DFT results

r2SCAN with HSE06's shift run on a-Hf-Al-Y-Sc-O (cation ratio Hf:Al:Y:Sc = 40:26:22:12) (remark: a learned potential made the glass) finished: computed optical band gap (Tauc) = 5.58 eV, n (λ = 633 nm) = 1.992
r2SCAN with HSE06's shift run on a-Zr30.1Ba5.6Al4.4O34.7N25.1 (remark: a learned potential made the glass) finished: computed optical band gap (Tauc) = 3.23 eV, n (λ = 633 nm) = 2.358
r2SCAN with HSE06's shift run on amorphous Y64Ta36 oxide (remark: a learned potential made the glass) finished: computed optical band gap (Tauc) = 5.03 eV, n (λ = 633 nm) = 2.039
r2SCAN with HSE06's shift run on a-Al-Si-O (cation ratio Al:Si = 68:32) (remark: a learned potential made the glass) finished: computed optical band gap (Tauc) = 5.93 eV, n (λ = 633 nm) = 1.617
r2SCAN with HSE06's shift run on a-Al31.5Sr7.4Ca4.8O49.5N6.7 (remark: a learned potential made the glass) finished: computed optical band gap (Tauc) = 4.81 eV, n (λ = 633 nm) = 1.732
r2SCAN with HSE06's shift run on amorphous germanium-tellurium-selenium (35 at.% Ge, 29 at.% Te and 36 at.% Se) (remark: a learned potential made the glass; this method failed a lab check: Tauc gap, between like materials) finished: computed optical band gap (Tauc) = 0.915 eV
r2SCAN with HSE06's shift run on amorphous indium-antimony-tellurium (18 at.% In, 44 at.% Sb and 38 at.% Te) (remark: a learned potential made the glass; this method failed a lab check: Tauc gap, between like materials) finished: computed optical band gap (Tauc) = 0.311 eV
r2SCAN with HSE06's shift run on a-Hf-Ti-Mg-O (cation ratio Hf:Ti:Mg = 50:39:11) (remark: a learned potential made the glass) finished: computed optical band gap (Tauc) = 4.26 eV, n (λ = 633 nm) = 2.166
r2SCAN with HSE06's shift run on a-Ti-Nb-Bi-Te-O (cation ratio Ti:Nb:Bi:Te = 40:11:8:41) (remark: a learned potential made the glass) finished: computed optical band gap (Tauc) = 3.73 eV, n (λ = 633 nm) = 2.260
r2SCAN with HSE06's shift run on amorphous arsenic-sulfur (26 at.% As and 74 at.% S) (remark: a learned potential made the glass; this method failed a lab check: Tauc gap, between like materials) finished: computed optical band gap (Tauc) = 2.12 eV
r2SCAN with HSE06's shift run on a-Sn-In-W-O (cation ratio Sn:In:W = 60:20:20) (remark: a learned potential made the glass) finished: computed optical band gap (Tauc) = 3.33 eV, n (λ = 633 nm) = 2.075
r2SCAN with HSE06's shift run on amorphous Ta93Lu7 oxide (remark: a learned potential made the glass) finished: computed optical band gap (Tauc) = 4.65 eV, n (λ = 633 nm) = 2.110